Simulation summary

[diffusion Monte Carlo on cohesion (with LDA's fixed nodes)] ordered CsBr0.5Cl0.5 in R-3m, #166: DMC atomization energy per atom = 3.28 eV per atom
[r2SCAN+rVV10] Rb2CrF6 in P-3m1: enthalpy of formation = -3.08 eV per atom